DFT results

Boltzmann equation in r2SCAN run on RhAlNa2O4 [C2/m] finished: proportion of κ_L due to wave-like phonon tunnelling at 300 K (Boltzmann equation, r2SCAN) = 1.78 %, maximum-to-minimum directional phonon thermal conductivity ratio at 300 K from the r²SCAN functional = 2.96, minimum over directions of the r2SCAN lattice thermal conductivity (LTC) at 300 K = 8.25 W/m-K, mean relative phonon linewidth at 300 K (r2SCAN) = 1.1 %, BTE-calculated mean phonon thermal conductivity κ_ph at 300 K using the r²SCAN functional = 16.96 W/m-K
r2SCAN run on WSn3O6 [P1] finished: shear elastic modulus = 25 GPa, modulus of elasticity in tension = 63 GPa
HSE06 run on Li2Rb2SiO4 [P-1] finished: theoretical smallest direct band-gap energy E_g,dir = 5.82 eV
r2SCAN run on Cr3GaMg2S8 [R-3m] finished: bulk modulus K = 87 GPa